* CoNiBr4, sheet: DFT-PBEsol workfunction 5.74 eV
* Ga3SbSe6, sheet: DFT (LDA) (remark: doubtful) workfunction 4.40 eV
* NbSe2, sheet: DFT-PBE workfunction 5.54 eV
* ZrTi3Te4P2, atomically thin sheet: DFT-PBE workfunction 4.96 eV
* HfTe5, atomically thin sheet, -1.5% biaxial strain in its plane: DFT (r2SCAN) workfunction 4.35 eV
* ZrSnS2Se2, atomically thin sheet, -3% biaxial strain in its plane: SCAN (remark: doubtful) workfunction 6.04 eV
* TiNbS4, atomically thin sheet, on the lattice of CoNbS4: DFT-PBE workfunction 5.93 eV
* FeSe, atomically thin sheet, -2% uniaxial strain along a shortest lattice vector: DFT (r2SCAN) (remark: doubtful) workfunction 4.46 eV
* Zn3FeBr8, atomically thin sheet: DFT (LDA) workfunction 5.41 eV
* NiO, atomically thin sheet, on the lattice of SnO: DFT-PBEsol workfunction 5.01 eV
* AgGaSSe, atomically thin sheet: DFT (r2SCAN) (remark: doubtful) workfunction 5.38 eV
* NbO2, atomically thin sheet, +1.6% uniaxial strain along a shortest lattice vector: DFT (r2SCAN) (remark: doubtful: the cells may differ in a second way, such as a distortion that only some of them made, so their differences needn't come from the stated change) workfunction 7.15 eV
* BiNbSe4, atomically thin sheet, +1.5% uniaxial strain in its plane, at right angles to a shortest lattice vector: DFT (LDA) workfunction 5.67 eV
* Pt3Se4Te2, sheet: rev-vdW-DF2 (remark: doubtful) workfunction 5.01 eV
* C, atomically thin sheet: hybrid DFT (HSE06) (remark: doubtful) workfunction 4.30 eV
* TiSe2, atomically thin sheet, +1.2% biaxial strain in its plane: DFT-PBE workfunction 5.38 eV
* GeMoO3, atomically thin sheet: DFT-PBE workfunction 4.79 eV
* ZrSnSe4, sheet: PBE+SOC workfunction 6.02 eV
* HfSeTe, atomically thin sheet, on the lattice of VSeTe: DFT-PBEsol (remark: doubtful) workfunction 4.84 eV
* TaS2, sheet: DFT-PBEsol workfunction 5.96 eV
* CoTe2, atomically thin sheet: DFT (r2SCAN) workfunction 5.21 eV
* ZrTaSe4, atomically thin sheet, +0.8% biaxial strain in its plane: DFT (LDA) workfunction 5.21 eV
* Re2SSe3, atomically thin sheet: DFT-PBEsol (remark: doubtful) workfunction 4.16 eV
* TaSnSe4, atomically thin sheet: DFT-PBE workfunction 5.70 eV